DFT results

| crystal | space group | system | theory | remark | result |
|---|---|---|---|---|---|
| Pt8Sc2P | P4/mmm | at 4.5 GPa | r²SCAN | - | density of states within about 0.4 eV of the Fermi level 0.361 states/eV per atom |
| VNiAs | Pnma | +1% uniaxial strain along [100] | r²SCAN | - | density of states within about 0.4 eV of the Fermi level 0.631 states/eV per atom; energy relative to the unstrained cell 0.618 meV/atom; uniaxial stress, positive in tension 1.534 GPa |
| Nb2Pt2Se5Te3 | P3m1 | on the lattice of Ti2Pt2Se5Te3 | rev-vdW-DF2 | doubtful: the average over energy may be far from the value at the Fermi level itself, and can even change the other way | density of states within about 0.4 eV of the Fermi level 0.547 states/eV per atom |
| MoMnAs | P4/nmm | +3% uniaxial strain along [100], other dimensions held | EV93 | - | density of states within about 0.4 eV of the Fermi level 0.658 states/eV per atom; largest spin moment on one atom 3.316 μB |
| Sn4VS6Se4 | P3m1 | - | r2SCAN+D3(BJ) | - | density of states within about 0.4 eV of the Fermi level 0.198 states/eV per atom; spin polarisation near the Fermi level 68.14 %; largest spin moment on one atom 1.464 μB |
| RhNiSi3Ge | Pm | - | optPBE-vdW | doubtful: the average over energy may be far from the value at the Fermi level itself, and can even change the other way | density of states within about 0.4 eV of the Fermi level 0.263 states/eV per atom |
| VKO2 | C2/m | on the lattice of KCrO2 | GGA-PBEsol | - | density of states within about 0.4 eV of the Fermi level 0.696 states/eV per atom; largest spin moment on one atom 1.564 μB |
| Nb2NiAl3 | P63/mmc | -2.4% biaxial strain in the (10-10) plane | AM05 | - | density of states within about 0.4 eV of the Fermi level 0.458 states/eV per atom |
| Zn2Co3B2 | Cmmm | spins alternating (100) planes | HISS | doubtful: the cell isn't fully relaxed | density of states within about 0.4 eV of the Fermi level 0.186 states/eV per atom; largest spin moment on one atom 1.813 μB; energy relative to the ferromagnetic start 37.46 meV per Co atom |
| BiSnCu2 | P3m1 | - | N12 | - | density of states within about 0.4 eV of the Fermi level 0.369 states/eV per atom |
| Cu2C3S3 | P-1 | at 6 GPa | r²SCAN | - | density of states within about 0.4 eV of the Fermi level 0.214 states/eV per atom |
| Mn3Zr2Hf | P-3m1 | spins ferromagnetic | SCAN | doubtful: the average over energy may be far from the value at the Fermi level itself, and can even change the other way | density of states within about 0.4 eV of the Fermi level 1.328 states/eV per atom |